DFT results

orthorhombic Na2Pd3O4 in Immm, +2% [001] uniaxial strain by HSE06 hybrid DFT => calculated Eg (direct) 1.951 eV, strain energy Es 1.504 meV per atom, tension-positive uniaxial stress 1.906 GPa
hexagonal RbIBr2 in P63/mmc by r2SCAN meta-GGA => formation energy per atom -1.19 eV per atom